Calculated properties

gas-phase electron-impact dissociative ionization e + SiFBr2I → SiFBrI⁺ + Br + 2e
functional: CCSD(T)//ωB97X-D3(BJ)
remark: not checked against measurements
thermochemical threshold at 0 K: 11.53 eV

bare (0001) surface of α-Al2O3, ordered monolayer of the sulfonic acid C4H10O3S (R-SO3H → RSO3* + H*, R = butyl, H* on a surface anion), 2.56 molecules per square nanometre, with 1 in the computational cell
functional: rev-vdW-DF2
remark: this kind of calculation missed its lab check
monolayer thickness (top atom of the uncoated surface to top atom of the molecules, excluding H): 4.3 Å

low-density non-crystalline InGaZnO4 (mass density 4.75 g/cm³), Zn atom (neighbours O at 1.85, 1.90 and 1.94 Å; nearest metal Ga at 2.99 Å; 2.65 Å from the defect) at interstitial H (charge +1; as a hydroxyl; nearest metals Ga at 2.4 Å, Zn at 2.5 Å, Zn at 2.7 Å, Zn at 2.7 Å and Zn at 3.2 Å)
functional: HSE06 ΔSCF on r2SCAN geometries
remark: not checked against measurements; a learned potential made the glass; without the cell's charged background, about 0.2 eV higher per unit of positive charge
EB(Zn 2p) − ⟨EB(Zn 2p, defect-free film)⟩: 0.98 eV

pristine W(110), C atom (in C6H5S; bonded to H and 2 C, and to 2 W of the surface) of reacted PhSH (split into C6H5S (on W) and H (on W)), surface concentration Γ = 0.88 nm⁻²
functional: PBEsol ΔSCF on r2SCAN+rVV10 geometries
remark: its lab check passed, but had no case like this; other products may be lower
BE(C 1s) relative to the Fermi edge with single-line experimental calibration: 284.76 eV